KCa4(BO3)3 (Ama2, no. 40), Ca(K) / r²SCAN with HSE06 band edges / unpaired-spin count for q = +1: 0.00 / unpaired-spin count for q = 0: 1
Mg4SnSe6 (Cc, no. 9), Se(Sn) / r²SCAN+rVV10 with HSE06 band edges / unpaired-spin count for q = +2: 0.00 / unpaired-spin count for q = 0: 0.00 / unpaired-spin count for q = -1: 1 / unpaired-spin count for q = -2: 0.00
gallium(III) sulfide (Imm2, no. 44), P(S), 4d site at (0, 0.33, 0.24) / r²SCAN with HSE06 band edges (remark: further charges may be stable) / unpaired-spin count for q = 0: 1 / unpaired-spin count for q = -1: 0.00
Sr2Bi2O7 (Imma, no. 74), Bi(Sr), Wyckoff site 4a, x = 0, y = 0, z = 0 / r²SCAN with HSE06 band edges (remark: further charges may be stable) / unpaired-spin count for q = +2: 1 / unpaired-spin count for q = +1: 0.00
Al5As3S3 (Pmm2), S vacancy, site 2h at 0.5 0.34 0.27 / r²SCAN with HSE06 band edges / unpaired-spin count for q = +2: 0.00 / unpaired-spin count for q = 0: 0.00 / unpaired-spin count for q = -1: 1 / unpaired-spin count for q = -2: 0.00
Sr7Hf(BO3)6 (R-3, no. 148), Li(Sr), on the 18f position with (x, y, z) = (0.04, 0.46, 0.32) / r²SCAN with HSE06 band edges (remark: further charges may be stable) / unpaired-spin count for q = 0: 1 / unpaired-spin count for q = -1: 0.00
Na2BeSiO4 (P21/c, no. 14), O(i) / r²SCAN with HSE06 band edges / unpaired-spin count for q = +1: 1 / unpaired-spin count for q = 0: 0.00 / unpaired-spin count for q = -1: 1 / unpaired-spin count for q = -2: 0.00
ZrO2 (P42/nmc), La on Zr's site / r²SCAN with HSE06 band edges / unpaired-spin count for q = +1: 0.00 / unpaired-spin count for q = 0: 1 / unpaired-spin count for q = -1: 0.00